First-principles data

pristine Si0.5Ge0.5(100) with buckled dimers in a p(2×2) arrangement, surface Si atom (bonded to 3 Ge, and to N of the adsorbate; 0.4 Å below the adsorbate-free surface's top heavy atom) beside intact adsorbed HfCp(NMe2)3, adsorbate coverage of 0.82 per nm² / HSE06 ΔSCF on r2SCAN+rVV10 geometries (remark: its lab check passed, but had no case like this; one random arrangement of the alloy; partly dissociated, with a bond stretched by over 18%; at best metastable, as a reacted form is lower) / binding energy E_b of the silicon 2p3/2 level with respect to the vacuum level of the surface without adsorbates (calibrated to one measured line) 104.64 eV / Si 2p3/2 CLS relative to the substrate component 0.41 eV
β-Si3N4 (0001) surface without adsorbates, surface Si atom (bonded to 3 N, and to C of the adsorbate; 0.2 Å below the adsorbate-free surface's top heavy atom; one of 2 alike) beside reacted Pt(MeCp)Me3 (split into C9H15Pt (on N and Si) and H (on N)), adsorbate coverage of 0.67 per nm² / HSE06 ΔSCF on r2SCAN+rVV10 geometries (remark: its lab check passed, but had no case like this; the surface is metastable, as it has a lower form; other products may be lower) / binding energy E_b of the silicon 2p3/2 level with respect to the vacuum level of the surface without adsorbates (calibrated to one measured line) 107.12 eV / Si 2p3/2 CLS relative to the substrate component 0.31 eV